FeRuAl4 (Cmmm) by DFT (PBEsol) (remark: doubtful: it relaxed to a cell whose proportions differ from the given one's by over 8%) -> volume 13.1 A^3/atom
Ga3AlP2AsSb (No. 25) by PET-MAD-S 1.6+D3(BJ) (machine-learned potential) -> volume 22.5 A^3/atom